Formula	Case	Method	Remark	Harmonic wavenumber [cm^-1]
α-cristobalite SiO2(101) with 4.9 single silanols per nm²	band of the skeletal bend at CH bonded to two C and Hf (the 2nd highest in wavenumber of 3 such; one mode per cell) at the reacting site after the step O-H* + Hf(MeCp)2Me(OMe) → O-Hf(MeCp)Me(OMe)* + MeCpH, 1.6 nm² cell	rev-vdW-DF2	such values missed their lab check in r2SCAN+rVV10; the product may have lower forms	605